Computed values

Compound  Symmetry  System  Method  Surface energy [J/m²]
cerium cobalt boride CeCo4B  P6/mmm, #191  (11-23) slab  DFT-r2SCAN  2.1
copper antimonide Cu10Sb3  P63/m, #176  (10-10) slab  DFT-r2SCAN  0.7
praseodymium magnesium antimonide Pr2MgSb4  P-4m2, #115  (112) slab  r²SCAN+rVV10  0.8
intermetallic Sm2Ir3Ga9(100) surface  Cmcm, #63  -  DFT-r2SCAN  1.4